When Ca2B5O9Cl·H2O [Cc] is calculated with r2SCAN shifted to the HSE06 gap, the refractive index n (λ → ∞) is 1.64, the optical permittivity ε_opt is 2.69, the refractive index n (λ = 589 nm) is 1.65, the long-wavelength Δn is 0.029, the double refraction for 589 nm light is 0.029 and the Abbe number is 74. When it is measured, the refractive index is 1.636 (hilgardite, at 589 nm, single listed value). We ran hybrid DFT (HSE06) on monoclinic NaBi2IrO6 [No. 14] and found that its computed minimum direct energy gap is 1.54 eV. We ran r2SCAN+rVV10 shifted to the HSE06 gap on triclinic C17H14Cl2O3 [No. 2] and found that its index of refraction at 17° to the a-axis for a wavelength of 589 nm is 1.64, its principal refractive index at 589 nm (axis inclined 22° to c) is 1.95 and its principal refractive index at 589 nm approximately along b* is 2.65. When monoclinic La5As4Te [No. 12] is calculated with r2SCAN+rVV10, the enthalpy of formation is -1.9 eV per atom.